rev-vdW-DF2 predicts that the reaction OCCHCO* → CHCO* + CO* on Ru(10-11) has a C···C distance in the TS, breaking bond of 1.58 angstrom, an abs(ν_imag) at the TS, rigid slab of 157 cm⁻¹, a net adsorbate charge at the transition state from Bader analysis of -0.98 e and a ZPVE correction to the forward barrier height of -0.07 eV.